ZrBaN₂(100) (space group P4/nmm), 4.1 Å thick by PBEsol → surface energy σ 0.86 J/m^2